We ran r2SCAN on Na2MgC2O6 [R-3m, rhombohedral] and found that its formation energy from the elements is -2.06 eV per atom. We ran PET-MAD-S 1.6 (machine-learned potential) on CaMgSe2 [R3m, rhombohedral] and found that its formation energy from the elements is -1.81 eV per atom. We ran PET-OMAD-S (machine-learned potential) on CdHg2Be2Te5 [R3m, rhombohedral] and found that its formation energy from the elements is -0.18 eV per atom. When Li2SiSSe2 [Imm2, orthorhombic] is calculated with TPSS (remark: doubtful: it includes the strain energy of another functional's geometry), the formation energy from the elements is -0.93 eV per atom. When NbAu2 [Cmcm] is calculated with MACE-MPA-0 (machine-learned potential), the formation energy from the elements is -0.08 eV per atom. We ran r²SCAN+D3(BJ) on half-Heusler LiCdSb and found that its formation energy from the elements is -0.47 eV per atom. We ran TM on Pt2ZnGa2 [P-3m1, trigonal] and found that its formation energy from the elements is -0.55 eV per atom. We ran PBEsol on YInGa2N4 [P3m1, trigonal] and found that its formation energy from the elements is -0.55 eV per atom. We ran LDA on MgAuGaSe3 [Cm] (remark: doubtful: it includes the strain energy of another functional's geometry) and found that its formation energy from the elements is -0.57 eV per atom. When MoVC [I-42d, tetragonal] is calculated with optB88-vdW (remark: doubtful: it includes the strain energy of another functional's geometry), the formation energy from the elements is -0.29 eV per atom. When BaSrTe2 [P4/mmm, tetragonal] is calculated with PBEsol+D3(BJ) (remark: doubtful: it includes the strain energy of another functional's geometry), the formation energy from the elements is -1.70 eV per atom. We ran optB88-vdW on Cd3Hg2Se5 [R3m, rhombohedral] and found that its formation energy from the elements is -0.42 eV per atom. We ran rVV10 on VGe2I6 [C2/m, monoclinic] and found that its formation energy from the elements is -0.74 eV per atom. We ran r²SCAN+D3(BJ)-ATM on Ga2SeSTe [Cc] (remark: doubtful: it includes the strain energy of another functional's geometry) and found that its formation energy from the elements is -0.67 eV per atom. When TaPt [P4/mmm, tetragonal] is calculated with r2SCAN, the formation energy from the elements is -0.69 eV per atom. We ran MS1 on Ga4PAs2Sb [Pmm2, orthorhombic] and found that its formation energy from the elements is -0.30 eV per atom. When In3Ga2B2As7 [R3m] is calculated with r2SCAN, the formation energy from the elements is -0.06 eV per atom. We ran r2SCAN on Sb3GaP4 [P3m1, trigonal] and found that its formation energy from the elements is 0.07 eV per atom. When Ba2CdWO6 [I4/m, tetragonal] is calculated with HSE06, the formation energy from the elements is -2.43 eV per atom. We ran OFR2 on Hg3S2Se [Cmc2_1, orthorhombic] (remark: doubtful: it includes the strain energy of another functional's geometry) and found that its formation energy from the elements is -0.21 eV per atom. We ran HSE06 on FrScO2 [P6_3/mmc, hexagonal] and found that its formation energy from the elements is -2.50 eV per atom. We ran HSE06 on Sr3MgO [Pm-3m, cubic] (remark: doubtful: it includes the strain energy of another functional's geometry) and found that its formation energy from the elements is -1.06 eV per atom. We ran SG4 on PdIn3 [Cmcm] (remark: doubtful: it relaxed to a cell whose proportions differ from the given one's by over 8%) and found that its formation energy from the elements is -0.13 eV per atom. We ran PBEsol on Sn4Ge7C [P3m1, trigonal] and found that its formation energy from the elements is 0.37 eV per atom. We ran PBEsol on NaAuHPS4 [P1] and found that its formation energy from the elements is -0.39 eV per atom. We ran revTPSS on ZnHg3S4 [I-42m, tetragonal] (remark: doubtful: it includes the strain energy of another functional's geometry) and found that its formation energy from the elements is -0.23 eV per atom. We ran TPSS on Cu5NiSn3Sb3 [R3, rhombohedral] (remark: doubtful: it includes the strain energy of another functional's geometry) and found that its formation energy from the elements is -0.05 eV per atom. We ran HSE06 on BiTeO [I4/mmm, tetragonal] and found that its formation energy from the elements is -0.59 eV per atom. We ran PBEsol on WZn2Ga [P4/mmm, tetragonal] and found that its formation energy from the elements is 0.16 eV per atom. We ran r2SCAN on TaNi6In [P-6m2, hexagonal] and found that its formation energy from the elements is -0.17 eV per atom. When TiAl3 (I4/mmm) is measured, the formation enthalpy is -34 kcal/mol. When D022 TiAl3 [I4/mmm, tetragonal] is calculated with PET-MAD-S 1.6 (machine-learned potential), the formation energy from the elements is -0.44 eV per atom. When ZrPt2S2Te4 [P3m1, trigonal] is calculated with BEEF-vdW, the formation energy from the elements is -0.46 eV per atom.